ThAl2Pt in Cmcm, orthorhombic by DFT-PBEsol (remark: doubtful: the cell and its end members may not have kept one structure) -> E_mix (ref. ThPt3 and ThAl3, both P63/mmc) -200.4 meV/atom